First-principles data

According to hybrid DFT (HSE06), SnO2 (P6222) has a calculated E_gap of 3.66 eV. In the lab, SnO2 (phase not stated) shows a band gap of 3.5 eV (approximate value, undoped n-type).
According to HSE06@PBE, monoclinic ordered Mg₀.₃₇₅Zn₀.₆₂₅O (#6) (Pm order with 46% unlike pairs) has a calculated E_gap of 3.35 eV.
According to HSE06@PBE, InGaAl2N4 (Cm) (+1.2% uniaxial strain along [010]) has a calculated E_gap of 3.11 eV.
At the DFT (r2SCAN) level, orthorhombic InGaAlN₃ (indium gallium aluminum nitride) (#44) shows a calculated E_gap of 1.66 eV.